Calculated properties

| crystal | symmetry | method | atomic volume [Å3/atom] |
|---|---|---|---|
| TiPt2IrSi4 | Pm, no. 6 | GGA-PBE | 15.3 |